Computed values

When Nb3AgO8 (011) (space group Ibam, no. 72) (O-terminated, with O and 2 O beneath, from the bulk band edges) is calculated with r²SCAN, the conduction band minimum below the vacuum level is 5.17 eV. When C8H8Br2CoN2S2 (010) (space group C2/c, no. 15) (terminated by 2 Br, with 4 H beneath, from the bulk band edges) is calculated with HSE, the conduction band minimum below the vacuum level is 3.99 eV. When AlPSe3S (001) (space group P1, no. 1) (terminated by half a layer of P, with SeS beneath, from the bulk band edges) is calculated with HSE, the conduction band minimum below the vacuum level is 4.28 eV. When Cd2Ba5Sb4O2 (001) (space group C2/m, no. 12) (Cd-terminated, with Sb beneath, from the bulk band edges) is calculated with r2SCAN+rVV10, the conduction band minimum below the vacuum level is 3.72 eV. When Y13La3O24 (001) (space group C2, no. 5) (La3YO6-terminated, with YO2 beneath, from the bulk band edges) is calculated with HSE, the conduction band minimum below the vacuum level is -0.36 eV. When Bi2CaO4 (0001) (space group R-3m, no. 166) (Bi-terminated, with O beneath, from the bulk band edges) is calculated with HSE, the conduction band minimum below the vacuum level is 1.80 eV. We ran HSE on CaAl2Si2-type Mg2BaAs2 (0001) (Mg-terminated, with As beneath, from the bulk band edges) and found that its conduction band minimum below the vacuum level is 2.55 eV. When a (001) slab of BaSrNb4O12 (SBN50) (space group P4/mmm, no. 123) (terminated by half a layer of SrO2, with Nb2O4 beneath, from the bulk band edges) is calculated with HSE, the conduction band minimum below the vacuum level is 3.92 eV. When triclinic W2La2O9 (001) (O-terminated, with O and O beneath, from the bulk band edges) is calculated with r²SCAN, the conduction band minimum below the vacuum level is 3.96 eV. When AgScCr2O8·2H2O (01-1) (space group P-1, no. 2) (H-terminated, with half a layer of Ag and OH beneath, from the bulk band edges) is calculated with r²SCAN, the conduction band minimum below the vacuum level is 4.52 eV. We ran r²SCAN on PtAgF5 (11-1) (space group C2/c, no. 15) (Ag-terminated, with F beneath, from the bulk band edges) and found that its conduction band minimum below the vacuum level is 6.19 eV. When C2H2AgClN2S2 (010) (space group P212121, no. 19) (H-terminated, with S, N and C beneath, from the bulk band edges) is calculated with r2SCAN+rVV10, the conduction band minimum below the vacuum level is 2.97 eV. We ran r²SCAN on ordered Sn0.875Ge0.125O2 (110) (space group Immm, no. 71) (terminated by 4 O, with Sn3Ge beneath, from the bulk band edges) and found that its conduction band minimum below the vacuum level is 6.54 eV. We ran r²SCAN on Lu4Ba3O9 (10-11) (space group R32, no. 155) (terminated by 2 O, with Ba beneath, from the bulk band edges) and found that its conduction band minimum below the vacuum level is 1.07 eV. When Bi3SbS6 (10-2) (space group P21/m, no. 11) (S-terminated, with SbS beneath, from the bulk band edges) is calculated with HSE, the conduction band minimum below the vacuum level is 4.49 eV. When In2Se2S (101) (space group I41md, no. 109) (terminated by half a layer of In, with 3 Se beneath, from the bulk band edges) is calculated with r2SCAN+rVV10, the conduction band minimum below the vacuum level is 3.67 eV.